Sc3Pt8In19 [P63/mmc], no spin by r2SCAN -> density ρ 9.86 g/cm3, cohesive energy (E_coh) 4.01 eV/atom, DOS at the Fermi level 0.34 per eV per atom
CuPt-ordered In0.5Ga0.5Sb by r2SCAN+rVV10 -> density ρ 5.63 g/cm3, formation energy ΔE_cp relative to the most competing phases 24 meV/atom, cohesive energy (E_coh) 3.00 eV/atom
aluminum chromium rhodium oxide AlCr12Rh7O48 [R3] by r2SCAN+U -> density ρ 3.60 g/cm3, formation energy ΔE_cp relative to the most competing phases 35 meV/atom
GaSnAsO6 [P312] by r2SCAN -> density ρ 6.51 g/cm3, formation energy ΔE_cp relative to the most competing phases 40 meV/atom, cohesive energy (E_coh) 4.57 eV/atom
RuBe2 intermetallic [P-62m] by r2SCAN -> density ρ 6.27 g/cm3, cohesive energy (E_coh) 4.61 eV/atom, DOS at the Fermi level 0.46 per eV per atom
zinc nickel oxide Zn10Ni3O16 [P2/m] by r2SCAN+U -> density ρ 6.20 g/cm3, formation energy ΔE_cp relative to the most competing phases 113 meV/atom
silver mercury indium selenide AgHgInSe3 [C2221] by r2SCAN+rVV10 -> density ρ 6.68 g/cm3, formation energy ΔE_cp relative to the most competing phases 4 meV/atom, cohesive energy (E_coh) 2.86 eV/atom
wurtzite CdSe [P63mc] by r2SCAN -> density ρ 5.51 g/cm3, formation energy ΔE_cp relative to the most competing phases -416 meV/atom, cohesive energy (E_coh) 2.56 eV/atom; vs experimental value: density 5.66 g/cm³, cohesive energy 108.8 kcal/mol, or 2.359 eV per atom (atomization energy per formula unit)
Ba3C6F5 [P3m1] by r2SCAN -> density ρ 4.68 g/cm3, formation energy ΔE_cp relative to the most competing phases 47 meV/atom, cohesive energy (E_coh) 6.24 eV/atom, DOS at the Fermi level 0.12 per eV per atom
CsSbAs [C2/m] by r2SCAN+rVV10 -> density ρ 4.90 g/cm3, formation energy ΔE_cp relative to the most competing phases 13 meV/atom, cohesive energy (E_coh) 2.69 eV/atom
CuGe2P3 [Imm2] by r2SCAN+rVV10 -> density ρ 4.41 g/cm3, formation energy ΔE_cp relative to the most competing phases 5 meV/atom, cohesive energy (E_coh) 3.95 eV/atom; vs experimental value: CuGe2P3 (phase not stated): density 4.318 g/cm³
CuAlSeS [I212121] by r2SCAN -> density ρ 4.20 g/cm3, formation energy ΔE_cp relative to the most competing phases 9 meV/atom, cohesive energy (E_coh) 4.10 eV/atom
sodium zinc oxide Na6ZnO4 [P63mc] by r2SCAN -> density ρ 3.12 g/cm3, cohesive energy (E_coh) 3.22 eV/atom
ScMgPt2 intermetallic [P4/mmm] by r2SCAN+rVV10 -> density ρ 11.61 g/cm3, formation energy ΔE_cp relative to the most competing phases -18 meV/atom, cohesive energy (E_coh) 5.68 eV/atom, DOS at the Fermi level 0.32 per eV per atom
Rb2NaTlZn6O8 [P21] by r2SCAN -> density ρ 5.54 g/cm3, formation energy ΔE_cp relative to the most competing phases 39 meV/atom
Ca5Bi3Ti3Ta5O28 [P1] by r2SCAN -> density ρ 6.84 g/cm3, formation energy ΔE_cp relative to the most competing phases 11 meV/atom, cohesive energy (E_coh) 6.42 eV/atom